| Crystal | System | Method | Remark | Bader partial charge on the zirconium atom [e] | Total Bader charge of the ligands [e] | Δz(Zr), outward positive [Å] | Shortest surface bond of the Zr atom [Å] | no. of Zr-surface bonds left |
|---|---|---|---|---|---|---|---|---|
| fluorine-terminated m-ZrO2(-111) with a F surface density of 18.0 nm⁻² | top Zr atom (originally bonded to 6 F; already out on the surface, 6.4 Å from its lattice site) carrying 1 acac (the surface has 1 F fewer), after surface restructuring, in a cell of 1.33 nm² | r2SCAN+rVV10 | includes a rearrangement of the surface; the surface has many rebuilt forms, and lower ones may exist; the surface is metastable, as it has a lower form | 2.79 | -0.47 | -0.30 | 2.10 | 3 |